Simulation summary

* BiLiMg (110) surface (space group F-43m), 4.6 Å film: PBE+D3(BJ) (remark: doubtful: it includes the strain energy of another functional's geometry) surface energy 0.46 J/m2
* ZnSnBi2 (space group R3m), (11-20) surface, 4.6 Å film: PET-OMat-S (machine-learned potential) surface energy 0.28 J/m2
* AgMgSb (110) surface (space group F-43m), 9.2 Å film: PBEsol surface energy 0.71 J/m2
* TiPtSi (space group Pnma), (010) surface, 7.6 Å film: PBEsol surface energy 2.55 J/m2
* tetragonal WSi2 (space group I4/mmm), (110) surface, 13.7 Å film: PW91 surface energy 2.21 J/m2
* rock-salt LaSe (110) surface (space group Fm-3m), 10.6 Å film: PET-OMAD-S (machine-learned potential) surface energy 0.70 J/m2
* AlGa (100) surface (space group C2/m), 14.2 Å film: LDA (remark: doubtful: it includes the strain energy of another functional's geometry) surface energy 0.75 J/m2
* PtLi2F6 (001) surface (space group P42/mnm), 9.2 Å film: PBEsol surface energy 0.32 J/m2
* Ag (110) surface, 4.2 Å film: CHGNet 0.3.0 (machine-learned potential) surface energy 0.65 J/m2; vs measured: Ag (Fm-3m): mean surface energy 1.14 J/m²
* CuAg2Co (010) surface (space group C2/m), 4.0 Å film: SevenNet-0 (machine-learned potential) surface energy 1.25 J/m2
* MgS2 (11-20) surface (space group R-3m), 21.9 Å film: PET-OMAD-S (machine-learned potential) surface energy 0.65 J/m2
* orthorhombic NiGe (100) surface (space group Pnma), 7.9 Å film: r²SCAN (remark: doubtful: it includes the strain energy of another functional's geometry) surface energy 1.90 J/m2
* VNbAs4 (010) surface (space group Cm), 8.4 Å film: PBE surface energy 1.47 J/m2
* Ta2O5 (110) surface (space group Cmmm), 7.3 Å film: MACE-MPA-0 (machine-learned potential) surface energy 0.55 J/m2
* AlInAsSb (11-20) surface (space group R3m), 8.6 Å film: PBEsol surface energy 0.44 J/m2
* TaWO4 (100) surface (space group P-421m), 7.5 Å film: PBE surface energy 1.16 J/m2
* SnAuLu (110) surface (space group F-43m), 9.4 Å film: vdW-DF-C09 (remark: doubtful: it includes the strain energy of another functional's geometry) surface energy 1.63 J/m2
* MoPt2 (space group Immm), (001) surface, 4.2 Å film: SevenNet-l3i5 (machine-learned potential) surface energy 2.13 J/m2
* CoNi3B2 (space group Fmm2), (110) surface, 5.4 Å film: PBE surface energy 2.40 J/m2
* C49-TiSi2 (100) surface, 3.5 Å film: PBEsol surface energy 2.36 J/m2
* YFe2Si2 (space group I4/mmm), (100) surface, 7.8 Å film: PBE (remark: doubtful: it includes the strain energy of another functional's geometry) surface energy 2.37 J/m2
* TiGeO4 (010) surface (space group Cmmm), 6.4 Å film: PBEsol surface energy 0.74 J/m2
* Al2Ga3As5 (100) surface (space group Imm2), 4.1 Å film: PET-MAD-S 1.6 (machine-learned potential) surface energy 0.61 J/m2
* NiCoSi2 (001) surface (space group P21), 13.3 Å film: PW91 (remark: doubtful: it includes the strain energy of another functional's geometry) surface energy 1.25 J/m2
* orthorhombic PtSi (010) surface (space group Pnma), 7.2 Å film: r²SCAN+rVV10 (remark: doubtful: it includes the strain energy of another functional's geometry) surface energy 1.84 J/m2
* FeNi (10-10) surface (space group R-3m), 3.6 Å film: PBE surface energy 2.21 J/m2
* Zn3MgO4 (11-20) surface (space group R3m), 6.4 Å film: PBE+D3(BJ) (remark: doubtful: it includes the strain energy of another functional's geometry) surface energy 1.35 J/m2
* Zn2HgMgO4 (11-20) surface (space group P3m1), 6.7 Å film: WC (remark: doubtful: it includes the strain energy of another functional's geometry) surface energy 0.99 J/m2
* CaPbTe2 (space group R-3m), (11-20) surface, 9.0 Å film: PET-OMat-S (machine-learned potential) surface energy 0.36 J/m2
* hexagonal LaCl3 (0001) surface, 6.5 Å film: r²SCAN+D4 (remark: doubtful: it includes the strain energy of another functional's geometry) surface energy 0.51 J/m2
* La2NiS4 (space group I4/mmm), (100) surface, 7.0 Å film: PBE surface energy 0.48 J/m2
* SnGe2SeTe2 (11-20) surface (space group P3m1), 6.3 Å film: PBEsol surface energy 0.45 J/m2